DFT results

Task: estimate the r2SCAN+D3(BJ) result for SnSiS2Te2 [P21, #4].
Answer: Si–neighbour distance averaged over the 2 closest atoms 2.135 Å and Sn–neighbour distance averaged over the 2 closest atoms 2.450 Å

Q: What does r²SCAN give for Sc4Si3Ge [Cm, #8]?
A: The Si–neighbour distance averaged over the 2 closest atoms is 2.461 Å and the Ge–neighbour distance averaged over the 2 closest atoms is 2.505 Å.